formula & symmetry & measured & method & result \\
\hline
Al2Se3 & P61 & Al2Se3 (monoclinic, Cc): formation enthalpy = -566.9 kJ/mol (298.15 K) & HSEsol & formation enthalpy -1.0 eV per atom \\
Cl₂Cs₂MnO₆V₂ & Cmm2 & - & r2SCAN+U & max. atomic moment 4.07 μB; magnetization 0.00 T; energetic preference for ferromagnetism over the lowest-lying alternative ordering -16 meV per magnetic atom \\
FO₃TaZn & Amm2 & - & HSE06 & theoretical energy gap 4.7 eV \\
KMnGe & P4/nmm & - & r²SCAN & signed distance to the hull of all other phases (positive above) 10 meV/atom; density of states at the Fermi level 0.28 per eV per atom \\